Calculated properties

With r2SCAN, we obtain for a (102) slab of Co2YLuC2 in P-4m2 a γ_surf of 2.00 J m-2.
With r2SCAN, we obtain for a (331) slab of Ba2Ge in Fm-3m a γ_surf of 0.44 J m-2.
With r2SCAN, we obtain for the (11-2) surface of VO in R-3m a γ_surf of 1.63 J m-2.
With PBEsol, we obtain for a (001) slab of Ru2Co2YLa in P-4m2 a γ_surf of 1.71 J m-2.
With r2SCAN, we obtain for a (102) slab of Li2O in Pnma a γ_surf of 0.92 J m-2.
Calculations on a (001) slab of ZnLa2O2 in I4/mmm with r2SCAN yield a γ_surf of 0.75 J m-2.
With r2SCAN+U+rVV10, we obtain for a (110) slab of MnCdGeO4 in P4_122 a γ_surf of 1.21 J m-2.
Experiment gives SiO2 (phase not stated) a mean surface energy of 0.2577 J/m² (powder, filler surface in air, sum of dispersion and polar components, gravimetric wetting measurement). With r2SCAN+rVV10, we obtain for a (110) slab of SiO2 in Cmc2_1 (remark: perhaps lowered by a distortion) a γ_surf of 1.65 J m-2.
Calculations on a (112) slab of Mn4BaN3 in P4/mmm with r2SCAN (remark: perhaps lowered by a distortion) yield a γ_surf of 0.54 J m-2.
Calculations on a (01-1) slab of C42H22O2N6S8 in P-1 with r2SCAN+rVV10 yield a γ_surf of 0.14 J m-2.
With r2SCAN, we obtain for a (111) slab of UBi2O6 in P2_1/c a γ_surf of 0.69 J m-2.
With r2SCAN+rVV10, we obtain for the (10-13) surface of HgReCl6 in P-31c a γ_surf of 0.27 J m-2.
Calculations on the (112) surface of tetragonal SrZrO3 in I4/mcm with r2SCAN yield a γ_surf of 1.35 J m-2.
With r2SCAN+rVV10, we obtain for a (12-32) slab of Na3SbTeSe3 in R3m a γ_surf of 0.39 J m-2.
With r2SCAN, we obtain for the (11-1) surface of BeCN2 in Cc a γ_surf of 1.27 J m-2.
Calculations on a (001) slab of Ba4Sb2Se in I-42d with r2SCAN+rVV10 (remark: may be polar) yield a γ_surf of 0.65 J m-2.
With r2SCAN, we obtain for a (001) slab of CrFe3Cu2O8 in P222_1 (remark: may be polar) a γ_surf of 1.24 J m-2.
Calculations on a (11-20) slab of Al2Mn6NbTi3 in P3m1 with r2SCAN yield a γ_surf of 2.09 J m-2.
With r2SCAN, we obtain for a (010) slab of CoMnSi2 in P2_1 a γ_surf of 1.92 J m-2.
Calculations on a (311) slab of Ni4TiP2 in P4_2/mnm with r2SCAN yield a γ_surf of 1.95 J m-2.
Calculations on a (111) slab of Mn2WTi in Fm-3m (non-spin-polarized) with r2SCAN yield a γ_surf of 3.58 J m-2.
Calculations on a (02-27) slab of Mn2Ti4Mg in R-3m with r2SCAN yield a γ_surf of 1.71 J m-2.
Calculations on a (105) slab of Mn2YB2 in I4/mmm with r2SCAN yield a γ_surf of 2.12 J m-2.
With r2SCAN, we obtain for a (021) slab of VOsNa2O6 in C2/m a γ_surf of 0.97 J m-2.
With r2SCAN+rVV10, we obtain for a (100) slab of In4Zn2HgSe9 in P1 a γ_surf of 0.58 J m-2.
With r2SCAN, we obtain for the (101) surface of LaTcO2N in Pnma a γ_surf of 1.37 J m-2.
With r2SCAN+rVV10, we obtain for the (101) surface of GaSe in I-4 a γ_surf of 0.47 J m-2.
Calculations on a (001) slab of Bi2Ba6O11 in P1 with r2SCAN (remark: may be polar) yield a γ_surf of 0.66 J m-2.
With r2SCAN+rVV10, we obtain for a (11-20) slab of CdTe in R-3 a γ_surf of 0.19 J m-2.
Calculations on the (10-11) surface of Mn2Al5 in P63/mmc with r2SCAN yield a γ_surf of 1.59 J m-2.
With r2SCAN, we obtain for a (102) slab of Fe6Mn2Ta in I4_1/amd a γ_surf of 2.55 J m-2.
Calculations on a (210) slab of Au2PtHf4Si in Amm2 with r2SCAN yield a γ_surf of 1.55 J m-2.